When an O atom (neighbours Ga at 1.80 Å (which has 4 O), Zn at 1.91 Å (4 O), In at 2.10 Å (5 O)) in low-density a-InGaZnO4 (ρ = 4.75 g/cm³) (quenched structure 2, no defects, broadening of 1 eV, energy axis shifted so the ZnO peak matches experiment) is calculated with LAK with a full core hole on r2SCAN geometries (remark: not checked against measurements; a learned potential made the glass), the O K-edge XAS peak cross-section (1st of 2 peaks) is 0.95 Mb and the O K-edge XAS peak cross-section (peak 2 of 2) is 0.44 Mb.